Calculated properties

## La2Si2O7 [C2/m]
r2SCAN results
remark: elastically unstable
C46: 43.7 GPa

## Y3NiAlS7 [P63]
r2SCAN results
effective hole mass parallel to the ab plane: 2.2 m_0
effective mass of holes in the c direction: 3.9 m_0

## BaCuPaSe4 [P21/m]
r²SCAN+rVV10 results
avg. Bader vol. (Ba): 27.1 Å^3
avg. Bader vol. (Cu): 13.2 Å^3
avg. Bader vol. (Pa): 20.3 Å^3
avg. Bader vol. (Se): 29.7 Å^3

## TiTa3O6 [R-3]
HSE06 results
calculated lowest direct bandgap: 1.36 eV
calculated band gap with SOC: 1.26 eV

## LaAu8Zn4 [I4/mmm]
r2SCAN results
electric field gradient Vzz at La: 2.51 ×10²¹ V/m²
quadrupole asymmetry parameter for lanthanum: 0.00
La NQCC (absolute value): 12.5 MHz
highest NQR transition frequency for La: 2.68 MHz
electric field gradient Vzz at Zn: 2.21 ×10²¹ V/m²
quadrupole asymmetry parameter for zinc: 0.91

## Cu2ZrSn2S5 [C2/m]
r2SCAN results
C11: 53.3 GPa
C12: 29.1 GPa
C13: 16.1 GPa
C22: 118 GPa
C23: 18.9 GPa
C33: 106 GPa

## CmHP4O12 [P-1]
r2SCAN results
volume per atom: 13.0 A^3/atom

## Ti6Nb5Au [Immm]
r2SCAN results
calculated band gap with SOC: 0.00 eV

## Ag3ZnGaAl [P21/m]
r2SCAN results
free-carrier plasma energy without interband screening: 6.47 eV
minimum principal-axis bare plasma energy ħω_p,min: 5.59 eV
first (lowest) plasmon energy: 9.95 eV
LSPR quality factor −ε′/ε″ (λ = 633 nm): 1.4
αs (opaque sample): 19 %
fraction of daylight transmitted by a 10-nm-thick film: 20 %

## Fe2Co [Cmmm]
r2SCAN results
400–700 nm absorption cross section per volume of a sphere in water in the small-particle limit: 13 μm²/μm³
700–1350 nm absorption cross section per volume of a sphere in water in the small-particle limit: 5.7 μm²/μm³

## Eu2BN2Cl [R-3m]
r2SCAN results
plasma energy ħω_p: 0.25 eV
rms Fermi velocity ⟨v_F²⟩^(1/2): 1.34 ×10⁵ m/s
ħω_p,min: 0.22 eV
largest principal value of ωp: 0.26 eV
transport spin polarization: 100 %

## NaNb2O4(AsO4) [P21/c]
r²SCAN with spin–orbit coupling results
valence-band spin splitting Δv: 0.00 meV
VB spin-splitting coefficient α: 0.00 eV Å
spin-orbit-induced spin splitting in the conduction band: 0.00 meV
linear spin-splitting coefficient of the conduction band: 0.00 eV Å

## Nb4RhPt3 [P4/mmm]
r2SCAN results
formation energy per atom: -0.65 eV/atom

## Ag2Zn2Ga [C2/c]
r2SCAN results
plasma energy ħω_p: 7.41 eV
rms Fermi velocity ⟨v_F²⟩^(1/2): 12.2 ×10⁵ m/s
bulk resistivity × electron mean free path: 11.5 ×10⁻¹⁶ Ω m²
ħω_p,min: 7.17 eV
largest principal value of ωp: 7.76 eV
best-axis ρλ: 10.7 ×10⁻¹⁶ Ω m²

## Mn2Co4GaAl [P4/mmm]
r2SCAN results
3d-projected electron count per Mn site in the occupied bands: 5.7
normalized first moment of the occupied Mn 3d projected density of states about EF: -2.14 eV
3d-projected electron count per Co site in the occupied bands: 8.0
normalized first moment of the occupied Co 3d projected density of states about EF: -1.63 eV
4s-projected electron count per Ga site in the occupied bands: 1.2
normalized first moment of the occupied Ga 4s projected density of states about EF: -7.43 eV

## FeIn2TeSe3 [P1]
r²SCAN+rVV10 shifted to the HSE06 gap results
refractive index extrapolated to infinite wavelength: 2.63
optical permittivity ε_opt: 6.93
optical constant n at 589 nm: 2.94
birefringence Δn at long wavelengths: 0.065
birefringence (λ = 589 nm): 0.170
direct absorption onset at α = 1 μm⁻¹: 2.00 eV